DFT results

r2SCAN predicts that SnRh4La2P3 (space group P-4m2) has a states at the Fermi level of 0.69 per eV per atom.

r2SCAN gives Ho2(C2O4)(HPO3)2·4H2O (space group P-1) a mean electron mass of 12.00 electron masses.

r2SCAN+U gives ULiCsI6 (space group P-31c) a mean Bader basin volume (Cs) of 41.6 Å³, a mean Bader basin volume (Li) of 4.4 Å³, a mean Bader basin volume (U) of 22.0 Å³ and a mean Bader basin volume (I) of 54.6 Å³.

r2SCAN predicts that Mg4VPt15 (space group P4/mmm) has a mean Bader basin volume (Mg) of 4.9 Å³, a mean Bader basin volume (V) of 8.9 Å³ and a mean Bader basin volume (Pt) of 18.2 Å³.